[hybrid DFT (HSE06)] InNaSi₂O₆ pyroxene, boron replacing silicon, 1 in 8: lattice parameter along the a axis = 9.921 Å, b-axis length = 9.166 Å, length of lattice vector c = 5.336 Å, average nearest-neighbor distance at the 4-coordinate dopant site = 1.482 Å, volume change per atom = -1.312 %
[HSEsol] Y2CrMnO6 (P21/c) (remark: not the ground state): maximum local spin moment = 3.448 μB
[MACE-MPA-0 (machine-learned potential)] Pb2HfNbO6 (Fm-3m): mean atomic volume = 14.1 Å3/atom
[PET-OMat-S (machine-learned potential)] Al₂Rh₃W (P4/mmm, tetragonal), (1 0 1) surface, 11.0 Å film: surface energy σ = 2.31 J m-2
[DFT (r2SCAN)] CuHf₆Te₂ (P6̄2m, hexagonal), (101̄0) surface, 19.5 Å film: WF = 3.74 eV
[DFT-LDA] Sn₂AgPd₂ (P3̄m1, trigonal), (101̄0) surface, 7.8 Å film: WF = 4.75 eV
[DFT (PBEsol)] ordered GaAs₀.₄Sb₀.₆ (I4̄m2, tetragonal), (1 0 0) surface, 4.2 Å film: surface energy σ = 0.49 J m-2
[DFT (r2SCAN)] RaS₂ (C2/c, monoclinic), selenium replacing sulfur, 1 in 16: substitutional energy = 0.16 eV